Computed values

1. yttrium bismuth vanadium oxide (YBiV$_{2}$O$_{8}$) [I$\bar{4}$m2]: r2SCAN+D3(BJ)-ATM static ε$_{r}$ 21.4